Simulation summary

MACE-MPA-0 (machine-learned potential) run on ordered In0.4Sc0.6N (R3m) finished: bulk modulus B = 122 GPa
rev-vdW-DF2 run on ordered CBr0.5Cl0.5 (C2/c) finished: mean atomic volume = 20.5 Å³ per atom
PET-MAD-S 1.6 (machine-learned potential) run on BiLaNa2Se4 (P2/m) finished: mean atomic volume = 27.7 Å³ per atom
PBEsol+DMFT run on H4CoO2Br2 (C2/m) finished: largest screened d-shell local moment in the paramagnetic phase = 2.855 μ_B, instantaneous d-shell moment (maximum over sites) = 2.882 μ_B
r2SCAN meta-GGA run on Ga2CuHf (Cmcm), at 4 GPa finished: largest Ga–ligand distance in the first coordination shell = 3.211 Å, relative volume change = -2.872 %
MS-PBEl run on CoIr2Cr (Pmmn) finished: average DOS within approximately ±0.2 eV of the Fermi level = 0.894 states/eV per atom
mBJ run on ordered Cd0.2Hg0.2Zn0.6Se (Imm2) finished: CBM effective mass = 0.17 m0
SevenNet-0 (machine-learned potential) run on V2Hf3C3N2 (I4/mmm) finished: elastic stiffness coefficient c44 = 79.16 GPa, VRH Poisson's ratio = 0.323, polycrystalline P-wave velocity = 6.022 km/s, transverse elastic wave velocity in the polycrystal = 3.079 km/s, Debye temperature (elastic) = 459.5 K
TASK run on Al5CoTi2 (P4/mmm) (remark: doubtful: the run may have ended in a false, metastable or unconverged electronic or spin state) finished: magnetic moment = 0.19 μB/atom
DD-RSH-CAM run on CsCl-type SrSe finished: computed minimum vertical band gap = 2.424 eV [lab value: SrSe (NaCl type, Fm-3m): smallest direct gap = 4.47 eV (single crystal, 2 K, direct gap at X point)]
GGA-PBEsol run on hexagonal Ti5Si3 finished: optical reflectance for 589 nm light = 56.40 %, real part of the complex refractive index at 589 nm = 2.996, absorption index k at 589 nm = 3.394, real part of the complex refractive index at 193 nm = 2.159, absorption index k at 193 nm = 2.426
r²SCAN+rVV10 run on Fe3Cr5Mn3Si5 (R3m), -3% biaxial strain in the (0001) plane finished: magnetic moment = 0.81 μB/atom
PET-OMAD-S (machine-learned potential) run on In3SiSn4 (Cmmm) (remark: doubtful) finished: bulk modulus B = 50 GPa
HSE06 hybrid DFT run on Fe2CaSi2 (I4/mmm), -2% uniaxial strain along [001] (remark: doubtful) finished: strain energy Es = 2.602 meV per atom, uniaxial stress (tension positive) = -2.811 GPa
DSH run on Ac2SeH4 (R-3m) finished: computed electronic band gap = 3.98 eV
PBEsol+SOC run on ReF6 (R-3) finished: maximum spin magnetic moment on a single atom = 0.494 μ_B, maximum absolute site-resolved orbital moment m_orb = 0.184 μ_B
GGA-PBEsol run on SnSeTe (C2/m), +1% biaxial strain in the (100) plane finished: mean atomic volume = 27.5 Å³ per atom
GGA-PBEsol run on ZrTi3Pt4In2Sb2 (C2) (remark: doubtful) finished: CBM effective mass = 0.77 m0
r2SCAN meta-GGA run on MoW4Ge3 (I4/mcm), on the lattice of Nb4MoGe3 finished: bulk modulus B = 164 GPa
GGA-PBEsol run on Ni3CoMgO8 (R-3m) finished: elastic stiffness coefficient c33 = 111.9 GPa, elastic stiffness coefficient c44 = 31.20 GPa, VRH Poisson's ratio = 0.273, polycrystalline P-wave velocity = 6.147 km/s, transverse elastic wave velocity in the polycrystal = 3.433 km/s, Debye temperature (elastic) = 528.0 K
mBEEF run on PtMnLaGe2 (I-4m2), -3% biaxial strain in the (001) plane finished: magnetic moment = 0.00 μB/atom
rev-vdW-DF2 run on CH3Cl (P2_1/c), at 2 GPa finished: CBM effective mass = 1.28 m0
GGA-PBEsol run on AuV2 (C2/m) finished: lowest optical-branch frequency at the BZ center (negative for an imaginary mode) = 97.07 cm⁻¹
HSE06 hybrid DFT run on SnZn6SiNF (F-43m) (remark: without LO-TO splitting) finished: highest optical phonon frequency at Γ = 386 cm⁻¹
r2SCAN meta-GGA run on GaNi4Mn4Nb4Si3 (P-43m) (remark: doubtful) finished: magnetic moment = 0.44 μB/atom
MACE-MPA-0+D3(BJ) (machine-learned potential) run on YCa3NP2 (Immm) finished: bulk modulus B = 70 GPa
PBEsol+U run on MnLaSbO6 (P312), at 3 GPa finished: maximum spin magnetic moment on a single atom = 2.870 μ_B
MACE-MPA-0 (machine-learned potential) run on Hf3SiO (Cmcm) finished: lowest optical-branch frequency at the BZ center (negative for an imaginary mode) = 68.58 cm⁻¹
GGA-PBEsol run on Mn2WMgB4 (Pmmm), on the lattice of MgCrMn2B4 finished: Debye temperature (elastic) = 724.3 K
r2SCAN meta-GGA run on Fe2Y3B2N3 (I4/mmm), no spin finished: mean atomic volume = 12.0 Å³ per atom
optB88-vdW run on Fe2TiO4 (Fd-3m) finished: average DOS within approximately ±0.4 eV of the Fermi level = 0.502 states/eV per atom, near-EF spin polarization = -99.81 %, maximum spin magnetic moment on a single atom = 3.556 μ_B [lab value: Fe2TiO4 (phase not stated): ordered moment = 4.2 μB (for Fe, 4.2 K)]
HSE06 hybrid DFT run on KAlTe2 (P42/m), +1.5% biaxial strain in the (001) plane finished: (001) out-of-plane strain = -0.275 %